We ran transition-state theory on r²SCAN+rVV10 on the etch step (*Ge)2(*SiH)GeH + HF(g) → (*Ge)(*SiH)GeHF + *GeH (HF breaking the Ge-Ge back bond) on H-terminated Si0.5Ge0.5(100)-(2×1) surface with one H per dimer atom (1.22 nm² cell) (remark: this method missed its lab check on barriers; one random arrangement of the alloy) and found that its log10 of the rate of passing over the activation barrier in s⁻¹ per available site, gas reactant at 1 Torr, 25 °C is -20.7, its log10 of the rate of passing over the activation barrier in s⁻¹ per available site, gas reactant at 1 Torr, 250 °C is -10.5, its log10 of the rate of passing over the activation barrier in s⁻¹ per available site, gas reactant at 1 Torr, 600 °C is -4.9, its log10 of the rate constant (s⁻¹) from the adsorbed state at 25 °C is -15.2 and its log10 of the rate constant (s⁻¹) from the adsorbed state at 250 °C is -3.6. We ran transition-state theory on HSE06-D3(BJ)//r²SCAN+rVV10 on the etch step (*Ge)3GeH + HCl(g) → (*Ge)3GeCl + H2(g) (HCl replacing H) on Ge(111) surface with each topmost Ge atom bonded to one H atom (1.25 nm² cell) (remark: r2SCAN+rVV10 missed its lab check on barriers) and found that its log₁₀[r(1 Torr, 25 °C)/s⁻¹] for reaction from the gas phase (r per free site) is -14.8, its log₁₀[r(1 Torr, 250 °C)/s⁻¹] for reaction from the gas phase (r per free site) is -6.8, its log₁₀[r(1 Torr, 600 °C)/s⁻¹] for reaction from the gas phase (r per free site) is -2.4, its log10 of the rate constant in s⁻¹ for reaction from the adsorbed state at 25 °C is -8.7 and its log10 of the rate constant in s⁻¹ for reaction from the adsorbed state at 250 °C is 0.4. We ran transition-state theory on r²SCAN+rVV10 on the reaction GeCl2(g) + Cl* → GeCl3* (insertion in a surface bond) at a surface Si atom on Si(110) surface with Cl termination (1.25 nm² cell) (remark: not checked against measurements; includes the strain of a crowded layer) and found that its log10 of the gas-surface reaction rate in s⁻¹ per free site at a reactant gas pressure of 1 Torr and 400 °C is -10.8, its log10 of the gas-surface reaction rate in s⁻¹ per free site at a reactant gas pressure of 1 Torr and 600 °C is -8.0, its log10 of the gas-surface reaction rate in s⁻¹ per free site at a reactant gas pressure of 1 Torr and 800 °C is -6.2, its log10 of the gas-surface reaction rate in s⁻¹ per free site at a reactant gas pressure of 1 Torr and 1000 °C is -5.0, its log10 of the rate constant in s⁻¹ from the adsorbed state at 400 °C is -2.6 and its log10 of the rate constant in s⁻¹ from the adsorbed state at 600 °C is 0.7. We ran transition-state theory on HSE06-D3(BJ)//r²SCAN+rVV10 on the reaction O-SiH3* + H2O2 → O-SiH2(OH)* + H2O (oxidant's insertion; following O-H* + SiH3(NiPr2) → O-SiH3* + HNiPr2; the grafted Si is bonded to one O of the surface) on α-cristobalite SiO2(101) with 4.9 single silanols per nm² (1.63 nm² cell) (remark: not checked against measurements) and found that its log10 of the gas-surface reaction rate in s⁻¹ per free site at a reactant gas pressure of 1 Torr and 100 °C is -5.7, its log10 of the gas-surface reaction rate in s⁻¹ per free site at a reactant gas pressure of 1 Torr and 200 °C is -4.5, its log10 of the gas-surface reaction rate in s⁻¹ per free site at a reactant gas pressure of 1 Torr and 300 °C is -3.6, its log10 of the gas-surface reaction rate in s⁻¹ per free site at a reactant gas pressure of 1 Torr and 400 °C is -3.0, its log10 k_int (k_int in s⁻¹, from an intermediate) at 100 °C is -8.2 and its log10 k_int (k_int in s⁻¹, from an intermediate) at 200 °C is -4.1. We ran transition-state theory on HSE06-D3(BJ)//r²SCAN+rVV10 on the etch step *NH + HCl(g) → Cl (on 1 Ga) + *NH-H (HCl splitting its H-Cl bond) on GaN(10-10), with one F on each top Ga and one H on each top N (0.99 nm² cell) (remark: not checked against measurements) and found that its log₁₀[r(1 Torr, 25 °C)/s⁻¹] for reaction from the gas phase (r per free site) is -23.5, its log₁₀[r(1 Torr, 250 °C)/s⁻¹] for reaction from the gas phase (r per free site) is -12.4, its log₁₀[r(1 Torr, 600 °C)/s⁻¹] for reaction from the gas phase (r per free site) is -6.4, its log10 of the rate constant in s⁻¹ for reaction from the adsorbed state at 25 °C is -21.7, its log10 of the rate constant in s⁻¹ for reaction from the adsorbed state at 250 °C is -7.5 and its log10 of the rate constant in s⁻¹ for reaction from the adsorbed state at 600 °C is 0.0. When the ligand transfer F* + AlCl(CH3)2 → CH3* + AlFCl(CH3), which hands CH3 to a top Al atom (originally bonded to 3 O and 3 F) on fluorinated α-phase Al2O3(0001) with 15.3 F per square nanometre (1.37 nm² cell) is calculated with transition-state theory on rev-vdW-DF2//r²SCAN+rVV10 (remark: r2SCAN+rVV10 missed its lab check on barriers; a surface atom is also pulled from its site; the products lie above the transition state), the log10 of the rate of passing over the activation barrier in s⁻¹ per available site, gas reactant at 1 Torr, 150 °C is -16.5, the log10 of the rate of passing over the activation barrier in s⁻¹ per available site, gas reactant at 1 Torr, 250 °C is -13.3, the log10 of the rate of passing over the activation barrier in s⁻¹ per available site, gas reactant at 1 Torr, 350 °C is -11.1, the log10 of the rate constant (s⁻¹) from the adsorbed state at 150 °C is -7.7, the log10 of the rate constant (s⁻¹) from the adsorbed state at 250 °C is -3.9 and the log10 of the rate constant (s⁻¹) from the adsorbed state at 350 °C is -1.3. We ran transition-state theory on rev-vdW-DF2//r²SCAN+rVV10 on the etch step CHF3(g) → CHF2 (on 1 Mg and 1 O) + F (on 1 Mg) (CHF3 breaking its C-F bond) on adsorbate-free MgO(100) (1.41 nm² cell) (remark: not checked against measurements) and found that its log₁₀[r(1 Torr, 25 °C)/s⁻¹] for reaction from the gas phase (r per free site) is -33.3, its log₁₀[r(1 Torr, 250 °C)/s⁻¹] for reaction from the gas phase (r per free site) is -18.1, its log₁₀[r(1 Torr, 600 °C)/s⁻¹] for reaction from the gas phase (r per free site) is -9.9, its log10 of the rate constant in s⁻¹ for reaction from the adsorbed state at 25 °C is -25.9, its log10 of the rate constant in s⁻¹ for reaction from the adsorbed state at 250 °C is -9.4 and its log10 of the rate constant in s⁻¹ for reaction from the adsorbed state at 600 °C is -0.6. When the reaction Mo(CO)6 → Mo(CO)5* + CO (neutral ligand's displacement) on m-HfO2(-111) surface with mixed hydroxylation, 2.3 bridging and 2.3 terminal OH per nm² (1.31 nm² cell) is calculated with transition-state theory on ωB97M-V//r²SCAN+rVV10 (remark: not checked against measurements; the barrier may be largely the molecule's release from another site), the log10 of the gas-surface reaction rate in s⁻¹ per free site at a reactant gas pressure of 1 Torr and 100 °C is -4.4, the log10 of the gas-surface reaction rate in s⁻¹ per free site at a reactant gas pressure of 1 Torr and 200 °C is -3.4, the log10 of the gas-surface reaction rate in s⁻¹ per free site at a reactant gas pressure of 1 Torr and 300 °C is -2.7 and the log10 of the gas-surface reaction rate in s⁻¹ per free site at a reactant gas pressure of 1 Torr and 400 °C is -2.2. We ran transition-state theory on RPBE//r²SCAN+rVV10 on the reaction SiH3CH3(g) → SiH2CH3* + H* (dissociative adsorption) at the two atoms of one dimer (bare Si and bare Si) on clean Si(001)-2×1, with one C atom in the nearest like top site that isn't bonded to the site (2.36 nm² cell) (remark: r2SCAN+rVV10 missed its lab check on barriers) and found that its log10 of the gas-surface reaction rate in s⁻¹ per free site at a reactant gas pressure of 1 Torr and 400 °C is -0.4, its log10 of the gas-surface reaction rate in s⁻¹ per free site at a reactant gas pressure of 1 Torr and 600 °C is 0.1, its log10 of the gas-surface reaction rate in s⁻¹ per free site at a reactant gas pressure of 1 Torr and 800 °C is 0.5 and its log10 of the gas-surface reaction rate in s⁻¹ per free site at a reactant gas pressure of 1 Torr and 1000 °C is 0.8. When the etch step (*N)2(*NH)Si(CH3) + HF(g) → (*N)2SiF(CH3)···*NH2 (HF adding across the Si-N back bond (to *NH)) on β-Si3N4(0001) with 6.0 NH2 and 6.0 NH per nm² (1.50 nm² cell) is calculated with transition-state theory on rev-vdW-DF2//r²SCAN+rVV10 (remark: r2SCAN+rVV10 missed its lab check on barriers; a higher saddle may lie on the way), the log₁₀[r(1 Torr, 250 °C)/s⁻¹] for reaction from the gas phase (r per free site) is -4.6, the log₁₀[r(1 Torr, 600 °C)/s⁻¹] for reaction from the gas phase (r per free site) is -1.8, the log10 of the rate constant in s⁻¹ for reaction from the adsorbed state at 25 °C is -11.9, the log10 of the rate constant in s⁻¹ for reaction from the adsorbed state at 250 °C is -1.5 and the log10 of the rate constant in s⁻¹ for reaction from the adsorbed state at 600 °C is 4.1.